We ran HSE06 ΔSCF on r2SCAN geometries on a Zn atom (neighbours O at 1.93, 1.95 and 2.06 Å; H at 1.71 Å; nearest metal Zn at 2.97 Å; 1.71 Å from the defect) at an O vacancy holding one H (charge -1; as H on metal; the missing O was bonded to 1 In and 3 Zn; nearest metals Zn at 1.8 Å, Zn at 2.1 Å, In at 2.2 Å, Zn at 2.4 Å and Zn at 3.3 Å) in amorphous In-Zn oxide (In:Zn = 1:1) (remark: not checked against measurements; a learned potential made the glass; it may ionize in a larger cell; metals trap two of the electrons, and in HSE06 such forms are almost never as stable as charge +1; without the cell's charged background, about 0.2 eV higher per unit of positive charge) and found that its zinc 2p core-level binding energy minus its mean value in the film without defects is 0.28 eV.

We ran r2SCAN ΔSCF on a Zn atom (neighbours O at 1.92, 2.13 and 2.14 Å; H at 1.64 Å; nearest metal In at 2.95 Å; 1.64 Å from the defect) at an O vacancy holding one H (charge +1; as H on metal; the missing O was bonded to 1 In, 1 Ga and 2 Zn; nearest metals Zn at 1.8 Å, In at 2.2 Å, Zn at 2.3 Å, Zn at 3.0 Å and Ga at 3.1 Å) in InGaZnO4 (amorphous, quench rate = 3 K/ps) (remark: not checked against measurements; a learned potential made the glass; without the cell's charged background, about 0.2 eV higher per unit of positive charge) and found that its zinc 2p core-level binding energy minus its mean value in the film without defects is 0.31 eV.

When the nearest metal to an H on metal at an O vacancy holding one H (charge +1) in amorphous indium gallium zinc oxide with an atomic ratio of In:Ga:Zn = 5:1:6 is calculated with r2SCAN ΔSCF (remark: not checked against measurements; a learned potential made the glass; without the cell's charged background, about 0.2 eV higher per unit of positive charge; some sites include a lasting rearrangement of the glass), the avg. ΔBE(Zn 2p) (4 Zn sites, vs. mean Zn BE of the defect-free film) is 0.24 eV, the min. ΔBE(Zn 2p) (4 Zn sites, vs. mean Zn BE of the defect-free film) is 0.07 eV and the Zn 2p core-level binding energy shift relative to the Zn average in the defect-free film (maximum over 4 sites where the atom is Zn) is 0.39 eV.

We ran LAK ΔSCF on r2SCAN geometries on a Zn atom (with a share of the trapped electrons; neighbours O at 1.91, 2.02 and 2.07 Å; nearest metal Zn at 2.58 Å; 1.79 Å from the defect) at an O vacancy (charge 0; the missing O was bonded to 1 In and 3 Zn; nearest metals Zn at 1.7 Å, Zn at 1.8 Å, Zn at 2.1 Å, In at 2.2 Å and Zn at 2.9 Å) in In-Zn-O in the amorphous phase (In:Zn at. ratio 1:5) (remark: not checked against measurements; a learned potential made the glass; it may ionize in a larger cell) and found that its zinc 2p core-level binding energy minus its mean value in the film without defects is -0.39 eV.

We ran LAK ΔSCF on r2SCAN geometries on a Zn atom (with a share of the trapped electrons; neighbours O at 1.98, 2.01 and 2.09 Å; nearest metal Zn at 2.57 Å; 4.43 Å from the defect) at interstitial H (charge -1; as a hydroxyl; nearest metals Zn at 2.5 Å, Zn at 2.5 Å, Zn at 2.5 Å, Zn at 2.6 Å and Zn at 3.1 Å) in amorphous indium gallium zinc oxide with an atomic ratio of In:Ga:Zn = 1:1:4 (remark: not checked against measurements; a learned potential made the glass; metals trap two of the electrons, and in HSE06 such forms are almost never as stable as charge +1; without the cell's charged background, about 0.2 eV higher per unit of positive charge) and found that its zinc 2p core-level binding energy minus its mean value in the film without defects is 0.03 eV.

When a Zn atom (neighbours O at 1.93, 1.93, 1.98 and 2.11 Å; nearest metal Zn at 2.81 Å) in amorphous In-Ga-Zn oxide (In:Ga:Zn = 1:1:2) (defect-free, quenched sample 2) is calculated with LAK ΔSCF on r2SCAN geometries (remark: not checked against measurements; a learned potential made the glass), the zinc 2p core-level binding energy minus its mean value in the film without defects is 0.08 eV.

When a Zn atom (neighbours O at 1.97, 1.99 and 2.03 Å; H at 1.59 Å; nearest metal Zn at 2.75 Å; 1.59 Å from the defect) at an O vacancy holding one H (charge -1; as H on metal; the missing O was bonded to 1 In and 3 Zn; nearest metals Zn at 1.5 Å, Zn at 1.7 Å, Zn at 1.8 Å, Zn at 2.6 Å and Zn at 2.9 Å) in In-Zn-O in the amorphous phase (In:Zn at. ratio 1:3) is calculated with HSE06 ΔSCF on r2SCAN geometries (remark: not checked against measurements; a learned potential made the glass; metals trap two of the electrons, and in HSE06 such forms are almost never as stable as charge +1; without the cell's charged background, about 0.2 eV higher per unit of positive charge), the zinc 2p core-level binding energy minus its mean value in the film without defects is -0.16 eV.

We ran PBEsol ΔSCF on r2SCAN geometries on a Cd-for-Zn substitution in zinc monoxide (ZnO) (charge 0, atom: Zn with 4 O at 1.97 to 1.99 Å, 5.2 Å from the defect) (remark: such values missed their lab check, which had only other elements) and found that its E_B(Zn 2p) − E_B(Zn 2p, perfect crystal) is 0.04 eV.

We ran LAK ΔSCF on r2SCAN geometries on a metal with a share of the trapped electrons at an O vacancy (charge 0) in Ga-Zn-O in the amorphous phase (Ga:Zn at. ratio 1:2) (remark: not checked against measurements; a learned potential made the glass) and found that its avg. ΔBE(Zn 2p) (4 Zn sites, vs. mean Zn BE of the defect-free film) is -0.06 eV, its min. ΔBE(Zn 2p) (4 Zn sites, vs. mean Zn BE of the defect-free film) is -0.39 eV, its Zn 2p core-level binding energy shift relative to the Zn average in the defect-free film (maximum over 4 sites where the atom is Zn) is 0.37 eV and its 1σ spread of the Zn 2p core-level binding-energy shift over 4 sites where that atom is Zn is 0.34 eV.

We ran HSE06 ΔSCF on r2SCAN geometries on a Zn atom (with a share of the trapped electrons; neighbours O at 2.00, 2.11 and 2.21 Å; nearest metal Zn at 2.50 Å; 1.53 Å from the defect) at an O vacancy (charge 0; the missing O was bonded to 1 Ga and 3 Zn; nearest metals Zn at 1.5 Å, Zn at 1.6 Å, Zn at 1.9 Å, Ga at 2.6 Å and Zn at 3.1 Å) in amorphous indium gallium zinc oxide with an atomic ratio of In:Ga:Zn = 1:3:6 (remark: not checked against measurements; a learned potential made the glass; includes a lasting rearrangement of the glass) and found that its zinc 2p core-level binding energy minus its mean value in the film without defects is 0.29 eV.

When a Zn atom (neighbours O at 1.88, 2.00, 2.03 and 2.03 Å; nearest metal Zn at 2.74 Å) in amorphous In-Ga-Zn oxide (In:Ga:Zn = 4:2:3) (defect-free, quenched sample 2) is calculated with r2SCAN ΔSCF (remark: not checked against measurements; a learned potential made the glass), the zinc 2p core-level binding energy minus its mean value in the film without defects is 0.24 eV.

When a Zn atom (with a share of the trapped electrons; neighbours O at 1.92 and 1.93 Å; nearest metal Zn at 2.44 Å; 4.16 Å from the defect) at interstitial H (charge -1; as a hydroxyl; nearest metals Ga at 2.4 Å, Zn at 2.4 Å, Zn at 2.7 Å, Zn at 3.1 Å and Zn at 3.2 Å) in amorphous Ga-Zn oxide (Ga:Zn = 1:1) is calculated with HSE06 ΔSCF on r2SCAN geometries (remark: not checked against measurements; a learned potential made the glass; metals trap two of the electrons, and in HSE06 such forms are almost never as stable as charge +1; includes a lasting rearrangement of the glass; without the cell's charged background, about 0.2 eV higher per unit of positive charge), the zinc 2p core-level binding energy minus its mean value in the film without defects is 0.43 eV.

We ran LAK ΔSCF on r2SCAN geometries on a Zn atom (neighbours O at 1.86, 1.93 and 1.95 Å; nearest metal Ga at 2.91 Å; 3.51 Å from the defect) at interstitial H (charge +1; as a hydroxyl; nearest metals Ga at 2.4 Å, Ga at 2.5 Å, Ga at 2.5 Å, Ga at 2.7 Å and In at 3.2 Å) in amorphous indium gallium zinc oxide with an atomic ratio of In:Ga:Zn = 1:3:2 (remark: not checked against measurements; a learned potential made the glass; without the cell's charged background, about 0.2 eV higher per unit of positive charge) and found that its zinc 2p core-level binding energy minus its mean value in the film without defects is 0.83 eV.

When a Zn atom (neighbours O at 1.90, 1.92 and 2.00 Å; H at 1.76 Å; nearest metal Zn at 3.13 Å; 1.76 Å from the defect) at an O vacancy holding one H (charge +1; as H on metal; the missing O was bonded to 3 In and 1 Zn; nearest metals Zn at 2.2 Å, In at 2.2 Å, In at 2.3 Å, In at 2.3 Å and Zn at 3.4 Å) in In-Zn-O in the amorphous phase (In:Zn at. ratio 2:1) is calculated with LAK ΔSCF on r2SCAN geometries (remark: not checked against measurements; a learned potential made the glass; without the cell's charged background, about 0.2 eV higher per unit of positive charge), the zinc 2p core-level binding energy minus its mean value in the film without defects is 0.17 eV.

When a Zn atom (neighbours O at 1.92, 2.04 and 2.05 Å; H at 1.61 Å; nearest metal Ga at 3.00 Å; 1.61 Å from the defect) at interstitial H (charge -1; as H on metal; nearest metals Zn at 1.6 Å, In at 2.2 Å, Ga at 2.2 Å, Ga at 3.3 Å and Zn at 3.6 Å) in amorphous In-Ga-Zn oxide (In:Ga:Zn = 1:2:1) is calculated with r2SCAN ΔSCF (remark: not checked against measurements; a learned potential made the glass; usually not the lowest form at this charge; includes a lasting rearrangement of the glass; without the cell's charged background, about 0.2 eV higher per unit of positive charge), the zinc 2p core-level binding energy minus its mean value in the film without defects is -0.07 eV.

We ran LAK ΔSCF on r2SCAN geometries on a Zn atom (neighbours O at 1.97, 2.01, 2.03 and 2.49 Å; H at 1.66 Å; nearest metal Zn at 3.04 Å; 1.66 Å from the defect) at an O vacancy holding two H (charge 0; as two H on metals; the missing O was bonded to 1 In, 1 Ga and 2 Zn; nearest metals In at 1.9 Å, Ga at 2.0 Å, Zn at 2.1 Å, Zn at 2.2 Å and Zn at 3.6 Å) in amorphous In-Ga-Zn oxide (In:Ga:Zn = 2:1:1) (remark: not checked against measurements; a learned potential made the glass) and found that its zinc 2p core-level binding energy minus its mean value in the film without defects is 0.20 eV.